DFT results

Compound & System & Method & Ground-state partial charge on Rh from Bader analysis [e] & Bader charge on Rh in the core-hole state, including the charge of the hole [e] \\
\hline
adsorbate-free Rh (111) facet & surface Rh atom (bonded to 9 Rh, and to C of the adsorbate; 0.1 Å above the adsorbate-free surface's top heavy atom) beside intact adsorbed CF3, surface coverage 1.01 nm⁻² & r²SCAN on r²SCAN+rVV10 geometries & 0.06 & -0.07 \\